Simulation summary

We ran DFT (r2SCAN) on Ca6NAsBi2 [Fm-3m] and found that its hole mass (harmonic mean over directions) is 0.148 m_e.
We ran DFT (r2SCAN) on K2LiGaF6 [Fm-3m] (at p = 10 GPa) (remark: doubtful) and found that its hole mass (harmonic mean over directions) is 2.259 m_e.